First-principles data

| formula | system | theory | remark | result |
|---|---|---|---|---|
| amorphous In-Zn-O with In:Zn = 1:2 | Zn atom (bonded to 5 O; to 4 O without the defect; 3.96 Å from the defect) at an O vacancy (charge 0; the missing O was bonded to 1 In and 3 Zn; nearest metals Zn at 1.5 Å, Zn at 1.7 Å, Zn at 1.8 Å, In at 2.8 Å and In at 2.9 Å) | r2SCAN | such values missed their lab check; a learned potential made the glass | ⁶⁷Zn quadrupole coupling constant (C_Q) -21.1 MHz; η (EFG) 0.26 |
| amorphous Ga-Zn oxide (Ga:Zn = 1:5) | Zn atom (neighbours O at 1.96, 1.97, 2.00 and 2.07 Å; nearest metal Zn at 2.67 Å; 2.36 Å from the defect) at interstitial H (charge +1; as a hydroxyl; nearest metals Zn at 2.4 Å, Zn at 2.4 Å, Zn at 2.5 Å, Zn at 2.5 Å and Zn at 2.7 Å) | r2SCAN | such values missed their lab check; a learned potential made the glass | ⁶⁷Zn quadrupole coupling constant (C_Q) -12.4 MHz; η (EFG) 0.85 |
| amorphous In-Ga-Zn oxide (In:Ga:Zn = 1:3:6) | Zn atom (bonded to 5 O at 1.98 to 2.35 Å), defect-free, quenched sample 5 | r2SCAN with semicore states | such values missed their lab check; a learned potential made the glass | ⁶⁷Zn quadrupole coupling constant (C_Q) 34.7 MHz |
| amorphous Ga-Zn-O with Ga:Zn = 1:1 | Zn atom (bonded to 4 O; 3.24 Å from the defect) at an O vacancy holding one H (charge +1; as H on metal; the missing O was bonded to 3 Ga; nearest metals Ga at 1.9 Å, Ga at 2.4 Å, Ga at 2.8 Å, Zn at 2.9 Å and Zn at 3.4 Å) | r2SCAN | such values missed their lab check; a learned potential made the glass | ⁶⁷Zn quadrupole coupling constant (C_Q) 29.1 MHz; η (EFG) 0.27 |
| amorphous In-Zn-O with In:Zn = 2:1 | Zn atom (neighbours O at 1.93, 1.94 and 2.06 Å; H at 1.74 Å; nearest metal Zn at 2.85 Å; 1.74 Å from the defect) at interstitial H (charge -1; as H on metal; nearest metals Zn at 1.7 Å, In at 1.9 Å, Zn at 2.8 Å, Zn at 3.0 Å and Zn at 3.4 Å) | LAK on r2SCAN geometries | such values missed their lab check; a learned potential made the glass; usually not the lowest form at this charge; includes a lasting rearrangement of the glass | ⁶⁷Zn quadrupole coupling constant (C_Q) -25.1 MHz; η (EFG) 0.51 |
| amorphous Ga-Zn oxide (Ga:Zn = 5:1) | Zn atom (bonded to 3 O; 3.92 Å from the defect) at an O vacancy holding one H (charge +1; as H on metal; the missing O was bonded to 3 Ga; nearest metals Ga at 1.7 Å, Ga at 1.8 Å, Ga at 2.6 Å, Ga at 3.3 Å and Ga at 3.4 Å) | HSE06 on r2SCAN geometries | such values missed their lab check; a learned potential made the glass; includes a lasting rearrangement of the glass | ⁶⁷Zn quadrupole coupling constant (C_Q) 34.8 MHz |
| amorphous In-Zn-O with In:Zn = 1:5 | Zn atom (bonded to 4 O; 3.20 Å from the defect) at two interstitial H from a split H2 (charge 0; as one H on metal and a hydroxyl; the metals nearest to either H are Zn at 1.6 Å, Zn at 2.4 Å, Zn at 2.5 Å, In at 2.6 Å and In at 2.7 Å) | LAK on r2SCAN geometries | such values missed their lab check; a learned potential made the glass; includes a lasting rearrangement of the glass | ⁶⁷Zn quadrupole coupling constant (C_Q) 28.0 MHz |
| amorphous Ga-Zn oxide (Ga:Zn = 2:1) | Zn atom (bonded to 4 O; 3.93 Å from the defect) at an O vacancy holding one H (charge +1; as H on metal; the missing O was bonded to 2 Ga and 1 Zn; nearest metals Zn at 1.9 Å, Ga at 2.0 Å, Ga at 2.5 Å, Ga at 3.1 Å and Ga at 3.2 Å) | LAK on r2SCAN geometries | such values missed their lab check; a learned potential made the glass | ⁶⁷Zn quadrupole coupling constant (C_Q) -26.7 MHz |
| amorphous In-Zn oxide (In:Zn = 1:3) | Zn atom (bonded to 4 O; 3.56 Å from the defect) at an O vacancy (charge 0; the missing O was bonded to 2 In and 1 Zn; nearest metals Zn at 1.2 Å, In at 1.9 Å, In at 2.1 Å, Zn at 3.2 Å and Zn at 3.4 Å) | r2SCAN | such values missed their lab check; a learned potential made the glass | ⁶⁷Zn quadrupole coupling constant (C_Q) 12.9 MHz; η (EFG) 0.45 |
| amorphous In-Ga-Zn oxide (In:Ga:Zn = 2:1:3) | Zn atom (bonded to 4 O; 3.07 Å from the defect) at an O vacancy (charge 0; the missing O was bonded to 1 Ga and 2 Zn; nearest metals Ga at 1.4 Å, Zn at 1.5 Å, Zn at 2.1 Å, Zn at 3.1 Å and In at 3.5 Å) | r2SCAN | such values missed their lab check; a learned potential made the glass | ⁶⁷Zn quadrupole coupling constant (C_Q) 30.6 MHz; η (EFG) 0.62 |
| low-density a-InGaZnO4 model with ρ = 4.75 g·cm⁻³ | Zn atom (bonded to 3 O; 3.97 Å from the defect) at an O vacancy with one H 4.1 Å away (charge +1; as H on metal; the missing O was bonded to 2 Ga and 1 Zn; the metals nearest to the vacant site are Zn at 2.0 Å, Ga at 2.5 Å, Ga at 3.3 Å, In at 3.6 Å and In at 3.7 Å) | LAK on r2SCAN geometries | such values missed their lab check; a learned potential made the glass; includes a lasting rearrangement of the glass | ⁶⁷Zn quadrupole coupling constant (C_Q) 50.3 MHz |
| amorphous phase of In-Ga-Zn-O with 1:2:1 cation stoichiometry | Zn atom (bonded to 4 O; 3.48 Å from the defect) at interstitial H (charge -1; as H on metal; nearest metals Zn at 1.6 Å, Zn at 1.8 Å, Zn at 2.9 Å, In at 3.3 Å and Ga at 3.5 Å) | r2SCAN | such values missed their lab check; a learned potential made the glass; usually not the lowest form at this charge; includes a lasting rearrangement of the glass | ⁶⁷Zn quadrupole coupling constant (C_Q) 21.5 MHz; η (EFG) 0.44 |